{"compound": "orthorhombic V2InFeO8", "space_group": "Pnnm", "method": "r2SCAN+U", "shear modulus [GPa]": 50, "Young's modulus [GPa]": 128}
{"compound": "rhombohedral InNi3SbS2", "space_group": "R-3m", "method": "r2SCAN", "shear modulus [GPa]": 40, "Young's modulus [GPa]": 103}